Benchmark for Rb3Bi (P63/mmc)

Lattice constant c: expt.: 11.46 Å (Na3As type, low-temperature phase, below 503 K) | calculated: DFT (PBE) 11.59 Å
Lattice constant a: expt.: 6.42 Å (Na3As type, phase stable below 503 K) | calculated: DFT (PBE) 6.537 Å